DFT results

At the TASK level, Zn2CdSSe2 [Imm2] shows a calculated band-gap energy of 2.67 eV.
According to DFT-LDA, the Nb-Ir-Pd compound Nb3IrPd2 [P4/mmm] has an atomic volume of 15.4 Å3/atom.
According to HISS, Rb4PbP2 (rubidium lead phosphide) [R-3m] has a lowest zone-center optical phonon frequency (negative if imaginary) of -241.8 cm⁻¹.
At the DFT-LDA level, Z-phase CrTaN (biaxial ε∥ = -0.75%, (001) plane) shows an electronic DOS in a window of about ±0.2 eV centered on the Fermi energy of 0.349 states/eV per atom.
According to DFT (PBEsol), the Cu-Pd-Pt compound Cu8PdPt [P4/m] has a bulk modulus of 183 GPa.
According to DFT (r2SCAN), the Hf-Pt-Au compound HfPt2Au [P4/mmm] has a ρ of 18.88 g/cm^3, a mean distance to the closest neighbouring atom of 2.866 Å, a lattice parameter a of 4.100 Å, a unit-cell edge length c of 4.004 Å and a mean Au-site bond distance (CN = 12) of 2.877 Å.
According to DFT (r2SCAN), LiVSe3 (lithium vanadium selenide) [Cm] has a calculated smallest direct gap of 1.029 eV.
According to HISS, RuWO4 (ruthenium tungsten oxide) [I41md] has an atomic volume of 10.8 Å3/atom.
At the DFT (r2SCAN) level, ZnHfN2 (zinc hafnium nitride) [I-42d] shows a static relative permittivity of 11.4.
At the DFT (r2SCAN) level, ordered Hg0.25Cd0.75S0.25Te0.75 [P3m1] (cell parameters taken from HgZn3STe3) shows a mean distance to the closest neighbouring atom of 2.595 Å and a mean Cd-site bond distance (CN = 4) of 2.617 Å.
At the DFT-LDA level, MnGaSi [I4/mmm] (+2% biaxial strain in the (001) plane) shows an electronic DOS in a window of about ±0.2 eV centered on the Fermi energy of 0.569 states/eV per atom, a strain energy of 9.260 meV atom⁻¹ and an average of the two in-plane principal stresses (tension taken as positive) of 5.855 GPa.
At the DFT (r2SCAN) level, MgTl2S4 (magnesium thallium sulfide) [R-3m] (cell parameters taken from MgTl2Se4) shows a calculated smallest direct gap of 0.591 eV.
At the PBEsol+DMFT level, PdSe2F [C2221] (+3% uniaxial deformation along [100], cell otherwise fixed) shows a maximum PM-phase persistent d-shell moment of 0.149 μ_B, a max. d-shell μ_inst of 1.007 μ_B and a ratio of the quasiparticle effective mass to the band mass of 1.185.
According to SevenNet-0 (machine-learned potential), ordered Ga0.75Al0.25As0.25Sb0.75 [Pmm2] (biaxial ε∥ = -2.4%, (100) plane) has a lowest zone-center optical phonon frequency (negative if imaginary) of 54.58 cm⁻¹.
According to DFT (r2SCAN), VPtAl2 [P4/mmm] has an atomic volume of 14.2 Å3/atom.
At the DFT-LDA level, PbYO2Cl [I4mm] shows a calculated band-gap energy of 3.02 eV.